Simulation summary

rev-vdW-DF2 predicts that the reaction MoF6* + H* → MoF5* + HF* on Mo(110) precovered with 10.7 H per nm² (1.12 nm² cell) (remark: this method missed its lab check on clean surfaces' barriers; a bond is so stretched that an adsorbate may be little more than its pieces; an adsorbed state may be short-lived; a ligand has nearly left the adsorbed molecule) has an activation barrier from the separately adsorbed reactants of 1.24 eV. rev-vdW-DF2 predicts that the reaction NH3* + F* → NH2* + HF* on Si-terminated C49-TiSi2(021) (axes a < c < b) (remark: this method missed its lab check) has an activation barrier from the separately adsorbed reactants of 0.93 eV. RPBE//rev-vdW-DF2 predicts that the reaction Al(CH3CH(CH2)CH3)3Cl* + Ti(CH3)Cl2* → Al(CH3CH(CH2)CH3)2Cl* + Ti(CH3CH(CH2)CH3)(CH3)Cl2* on Al-terminated γ-TiAl(110) (remark: may include the slab's own magnetism) has an activation barrier from the separately adsorbed reactants of 1.14 eV. optB88-vdW//rev-vdW-DF2 gives the surface step TiNI$_2$* + H* → TiNI* + HI* on the N/Ti-terminated (100) face of TiN (remark: the same calculation in rev-vdW-DF2 missed its lab check; only an estimate, as no saddle converged; the top lies below the separated reactants or products) an activation barrier from the separately adsorbed reactants of 2.28 eV. r²SCAN+rVV10//rev-vdW-DF2 gives the surface reaction CH$_3$NC(CH)O* + O* ⟶ CH$_3$NC(C)O* + OH* on the Ru(10-11) slab (remark: the same calculation in rev-vdW-DF2 missed its lab check) an activation barrier from the separately adsorbed reactants of 1.34 eV. RPBE//rev-vdW-DF2 gives the surface reaction SiI(ads) + H(ads) → HI(ads) + Si(ads) on Ni-terminated δ-Ni$_2$Si(100) (lattice parameters b < a < c) (remark: a bond is so stretched that an adsorbate may be little more than its pieces; a lower path, on which other bonds change too, may exist) an activation barrier from the separately adsorbed reactants of 1.19 eV. r²SCAN+rVV10//rev-vdW-DF2 predicts that the Si$_3$H$_8$* + Cl* -> SiH$_3$SiH$_2$SiH$_2$* + HCl* step on the Si-terminated CoSi$_2$(111) slab (remark: the same calculation in rev-vdW-DF2 missed its lab check; an adsorbed state has a lower form, perhaps behind a barrier; a lower path, on which other bonds change too, may exist; a lower minimum lies just before the saddle; DFT didn't follow the whole path) has an activation barrier from the separately adsorbed reactants of 0.87 eV. r²SCAN+rVV10//rev-vdW-DF2 predicts that the reaction NbI5* + SiH3* → NbI4* + SiH3I* on Si-terminated NbSi2(10-12) (remark: the same calculation in rev-vdW-DF2 missed its lab check; only an estimate, as no saddle converged) has an activation barrier from the separately adsorbed reactants of 0.84 eV.